First-principles data

We ran DFT-r2SCAN on Lu2RhHg (P4/mmm, tetragonal) and found that its volume is 21 Å³/atom.
We ran DFT-r2SCAN on the (100) surface of Mn15Ni16Pd (Fm-3m) and found that its surface energy is 2.1 J/m2.
We ran DFT-HSE06 on chalcopyrite CuInSe2 (I-42d, tetragonal) and found that its energy of formation is -0.6 eV/atom. In the lab, it shows a formation enthalpy of -0.52 eV/atom.
We ran r2SCAN+rVV10 on CaLaN4 (C2, monoclinic) and found that its density is 4.74 g/cm³, its energy above competing phases is 29 meV/atom, its cohesive energy is 5.17 eV/atom and its states at Fermi level is 0.46 per eV per atom.